Simulation summary

Formula; Symmetry; Case; Functional; Remark; Result
NiAs-type TiS; -; -; GGA-PBEsol; -; "density of electronic states g(E) within roughly 0.2 eV on either side of the Fermi level 0.614 states/eV per atom; ⟨v_F⟩ 2.723 10⁵ m/s"
TiTaC2; P4/mmm; (110) surface, 13.3 Å film; optB88-vdW; -; density of electronic states g(E) within roughly 0.2 eV on either side of the Fermi level 0.314 states/eV per atom
CoAg(101̄0) surface; R3̄m; 3.9 Å thick; DFT-LDA; -; "density of electronic states g(E) within roughly 0.2 eV on either side of the Fermi level 1.810 states/eV per atom; spin polarization near the Fermi level -82.30 %; largest local magnetic moment (spin contribution) 1.943 μB"
PdNiGeSi; Pmm2; (110) surface, 4.6 Å film; GGA-PBEsol; -; density of electronic states g(E) within roughly 0.2 eV on either side of the Fermi level 0.298 states/eV per atom
orthorhombic PtSi; Pnma; (010) surface, 3.6 Å film; PBE+rVV10L; -; density of electronic states g(E) within roughly 0.2 eV on either side of the Fermi level 0.606 states/eV per atom
hcp Pd(101̄0) surface; -; 9.6 Å thick; revPBE; -; density of electronic states g(E) within roughly 0.2 eV on either side of the Fermi level 1.817 states/eV per atom
NiSb₂(010) surface; Pnnm; 6.3 Å thick; GGA-PBEsol; -; density of electronic states g(E) within roughly 0.2 eV on either side of the Fermi level 0.906 states/eV per atom
TiVCN(110) surface; P4/mmm; 10.4 Å thick; GGA-PBEsol; -; density of electronic states g(E) within roughly 0.2 eV on either side of the Fermi level 0.565 states/eV per atom
NbBSi₂; R3m; -; GGA-PBEsol; -; "density of electronic states g(E) within roughly 0.2 eV on either side of the Fermi level 0.409 states/eV per atom; ⟨v_F⟩ 5.334 10⁵ m/s"
SnSi4C3Ge2; I-4m2; (100) surface, 6.9 Å film; r²SCAN; -; density of electronic states g(E) within roughly 0.2 eV on either side of the Fermi level 0.209 states/eV per atom
MgSb2; P21/m; (010) surface, 6.1 Å film; GGA-PBEsol; -; density of electronic states g(E) within roughly 0.2 eV on either side of the Fermi level 0.350 states/eV per atom
CuAuSn; I4/mmm; -; DFT-LDA; -; density of electronic states g(E) within roughly 0.2 eV on either side of the Fermi level 0.311 states/eV per atom
MnFeNi₂(100) surface; I4̄m2; 7.1 Å thick; GGA-PBEsol; -; "density of electronic states g(E) within roughly 0.2 eV on either side of the Fermi level 1.047 states/eV per atom; spin polarization near the Fermi level -48.92 %; largest local magnetic moment (spin contribution) 3.783 μB"
TiTaAl4; Amm2; (010) surface, 7.7 Å film; DFT-LDA; -; density of electronic states g(E) within roughly 0.2 eV on either side of the Fermi level 0.503 states/eV per atom
PdSe₂(001) surface; Pa3̄; 12.5 Å thick; optB86b-vdW; -; density of electronic states g(E) within roughly 0.2 eV on either side of the Fermi level 0.462 states/eV per atom
LaRu₂P₂(101) surface; I4/mmm; 11.4 Å thick; GGA-PBE; -; density of electronic states g(E) within roughly 0.2 eV on either side of the Fermi level 0.696 states/eV per atom
InCu₃O₂; R3̄m; -; GGA-PBE; -; density of electronic states g(E) within roughly 0.2 eV on either side of the Fermi level 0.050 states/eV per atom
YNiSi3; Cmmm; (100) surface, 7.8 Å film; GGA-PBE; -; density of electronic states g(E) within roughly 0.2 eV on either side of the Fermi level 0.457 states/eV per atom
TaSnSe₄; P2/m; 2D slab, 2 ML; vdW-DF-C09; -; density of electronic states g(E) within roughly 0.2 eV on either side of the Fermi level 0.412 states/eV per atom
TiMo; C2/m; (110) surface, 9.8 Å film; GGA-PBE; -; density of electronic states g(E) within roughly 0.2 eV on either side of the Fermi level 1.196 states/eV per atom
MnPd₄Zn(010) surface; P2₁/m; 8.3 Å thick; r²SCAN; not the ground state; "density of electronic states g(E) within roughly 0.2 eV on either side of the Fermi level 0.288 states/eV per atom; largest local magnetic moment (spin contribution) 4.282 μB"
CuO(101) surface; P4₂/mmc; 10.2 Å thick; GGA-PBEsol; -; density of electronic states g(E) within roughly 0.2 eV on either side of the Fermi level 0.625 states/eV per atom
AuCu3-type MgPd₃(111) surface; -; 9.0 Å thick; GGA-PBE; -; density of electronic states g(E) within roughly 0.2 eV on either side of the Fermi level 0.919 states/eV per atom
Ti₂Ni₂GeSi(100) surface; Pmn2₁; 5.5 Å thick; optB88-vdW; -; density of electronic states g(E) within roughly 0.2 eV on either side of the Fermi level 1.241 states/eV per atom